Calculated properties

## Ir(111) surface with a 1/4 ML (2×2) oxygen overlayer in fcc hollow sites, surface Ir atom (bonded to 9 Ir, and to N of the adsorbate; 1.1 Å below the adsorbate-free surface's top heavy atom) beside intact adsorbed tBuNH2, surface concentration Γ = 0.98 nm⁻²
RPBE ΔSCF on r²SCAN+rVV10 geometries results
remark: its lab check passed, but had no case like this
EB(Ir 4f7/2) (EF = 0, calibrated to one experimental line): 60.48 eV
ΔBE(Ir 4f7/2) vs. the substrate peak: -0.33 eV

## gaseous Hf(iPr)(NMe2)3, name: tris(dimethylamido)(isopropyl)hafnium
PBE0-D3(BJ)//ωB97X-D3(BJ) results
remark: not checked against measurements; the ion is at best metastable
electron affinity (adiabatic): -0.56 eV
VDE (anion): 0.37 eV

## a-In–Ga–Zn–O with cation ratio In:Ga:Zn = 3:2:1, In atom (bonded to 6 O; 3.94 Å from the defect) at interstitial H (charge -1; as a hydroxyl; nearest metals Ga at 2.3 Å, Ga at 2.5 Å, In at 2.6 Å, In at 3.1 Å and In at 3.2 Å)
HSE06 on r²SCAN geometries results
remark: such values missed their lab check, which had only other elements; a learned potential made the glass; metals trap two of the electrons, and in HSE06 such forms are almost never as stable as charge +1; includes a lasting rearrangement of the glass
¹¹⁵In quadrupolar coupling constant C_Q: -194 MHz

## aqueous complexation reaction [Ti(H2O)6]³⁺ + NO3⁻ = [Ti(NO3)(H2O)5]²⁺ + H2O, ligand, in any protonation state: nitrate
ωB97M-V/SMD//B3LYP-D4 with no outer waters results
remark: this method missed its lab check; the method's mean absolute error on like measurements is 9.3 log units
base-10 logarithm of the binding constant K at 25 °C: 5.6
standard reaction free energy ΔG° at 25 °C: -31.9 kJ/mol

## cubic yttrium(III) oxide (No. 206), Zr_{Y}–O_{i} center, charge 0, spin 1/2, on the Y site with 6 O at a mean 2.28 Å, about C1 symmetry, nucleus: Y with 6 O at 2.25 to 2.30 Å, 4.15 Å from the atom with the most spin
HSE06 results
remark: this charge is never the stable one; the isotropic part lacks core polarization
smallest-magnitude principal component of A(⁸⁹Y): -2.45 MHz
⁸⁹Y HFC principal value (middle in magnitude): -2.51 MHz
largest-magnitude principal component of A(⁸⁹Y): -7.07 MHz

## α-aluminium oxide, Mn_{Al}, charge -1, spin 5/2, about C3 symmetry, nucleus: O with 3 Al at 1.81 to 1.93 Å and 1 Mn at 2.21 Å, 2.21 Å from the atom with the most spin, mean of 3 alike
r²SCAN on HSE06 geometries results
¹⁷O NQCC: 2.54 MHz
Voronoi atomic spin population ρ: 0.055 electrons

## h-boron nitride, N_{B}–N_{B} center, at the measured lattice, charge -1, spin 1/2, about C1 symmetry, nucleus: B with 3 N at 1.45 to 1.48 Å, 2.49 Å from the atom with the most spin
DD-PBE0 on HSE06 geometries results
remark: a lower, rearranged state exists
isotropic hyperfine parameter a for ¹¹B: 10.4 MHz
A_dip(¹¹B) (A∥ = A_iso + 2A_dip): 2.26 MHz
e²qQ/h for ¹¹B: 3.41 MHz
Voronoi atomic spin population ρ: 0.035 electrons

## amorphous In-Ga-Zn oxide (In:Ga:Zn = 10:1:1), In atom (bonded to 6 O at 2.07 to 2.30 Å), defect-free, quenched sample 6
r2SCAN results
remark: such values missed their lab check, which had only other elements; a learned potential made the glass
¹¹⁵In quadrupolar coupling constant C_Q: -224 MHz
asymmetry parameter η of the electric field gradient tensor: 0.75

## trigonal tantalum heminitride (No. 162), Ca solute, chemical-potential range limited by precipitation of the pure elements or by vacancies forming spontaneously, without other compounds as competing phases
PBEsol on r²SCAN geometries results
remark: the same calculation in r2SCAN missed its lab check
activation energy for Ta-vacancy-mediated diffusion at equilibrium under Ta-rich conditions, referenced to the most stable site: 6.44 eV
N-rich equilibrium activation enthalpy of diffusion via V_Ta, with its most stable site as the zero of energy: 4.86 eV

## amorphous In-Zn oxide (In:Zn = 1:5), Zn atom (neighbours O at 1.94, 1.97 and 1.97 Å; H at 1.69 Å; nearest metal Zn at 2.90 Å; 1.69 Å from the defect) at two interstitial H from a split H2 (charge 0; as one H on metal and a hydroxyl; the metals nearest to either H are Zn at 1.7 Å, Zn at 1.7 Å, Zn at 2.3 Å, Zn at 2.4 Å and Zn at 2.6 Å)
r²SCAN ΔSCF results
remark: not checked against measurements; a learned potential made the glass
Zn 2p core-level binding energy shift relative to the Zn average in the defect-free film: 0.12 eV

## monoclinic zirconium oxide, La_{Zr}–Si_{Zr} center, charge 0, spin 1/2, about C1 symmetry, nucleus: Zr with 7 O at 2.03 to 2.24 Å, 2.22 Å from the atom with the most spin
HSE06 results
remark: a lower, rearranged state exists; the isotropic part is numerically unsure by about 3 MHz; the isotropic part lacks core polarization
a_iso(⁹¹Zr): 7.89 MHz

## In_Hf near the a-HfO2/a-InGa3Zn2O8 interface, interface 2, depth 0.6 Å into a-HfO2, 6 oxygen neighbors
HSE06 results
remark: one site in one model; shallow levels aren't counted; includes a wider rearrangement of the stack
stable charge state at the VBM of amorphous InGa3Zn2O8: 1 e
stable charge state with the Fermi level at the conduction band minimum of a-InGa3Zn2O8: -1 e

## HfZrO4 (Pc), C on O's site, on the O site with 1 Hf + 2 Zr neighbours at a mean 2.11 Å, net spin 1 μB at charge +1 and 0 μB at charge 0, in a metastable form at charge +1
r2SCAN results
remark: one charge is never the lowest (negative U); this method missed its lab check
donor level (+1/0) above Ev: 2.25 eV
donor level (+1/0) below Ec: 2.21 eV

## Ti(cyclo[CCHCHCHCH])/Ti5Si3(0001) (mixed Si/Ti termination)
rev-vdW-DF2 results
remark: the program warned about an electronic state
shortest adsorbate-surface Ti-Ti bond length: 2.60 Å
smallest bond length between Ti of the adsorbate and Si of the surface: 2.61 Å
smallest bond length between C of the adsorbate and Si of the surface: 2.08 Å
smallest bond length between C of the adsorbate and Ti of the surface: 2.35 Å
maximum Ti-C bond length within the adsorbate: 2.38 Å
largest C-C bond length inside the adsorbate: 1.47 Å

## reactant complex (RC) of the protolysis Nb(CH3O)Cl4(g) + CH3OH(g) → Nb(CH3O)2Cl3(g) + HCl(g), spin multiplicity 1
PBE0-D3(BJ)//ωB97X-D3(BJ) results
remark: not checked against measurements
298 K enthalpy referenced to the isolated reactants: -77.0 kJ/mol

## gaseous MoH(C6H6)(CH3O)(CO)2
ωB97X-D3(BJ) results
electric dipole moment: 4.93 D